Computed values

EAM (force field) run on TiTa4Mo (C2/m), +1.5% uniaxial strain parallel to [100] finished: V/N = 17.6 Å3/atom
DFT-HSE06 run on Ca2AlNO2 (Cmc2_1) finished: V/N = 14.7 Å3/atom
vdW-DF2 run on WOI4 (P-1) finished: V/N = 35.3 Å3/atom
rVV10 run on YAlCl6 (C2) finished: V/N = 26.0 Å3/atom